With DFT (PBEsol), we obtain for tetragonal CuLa₂LiO₂S₂ (space group P4̄m2) (+0.8% biaxial strain parallel to (100)) (remark: without LO-TO splitting) a highest optical phonon frequency at Γ of 479 cm-1.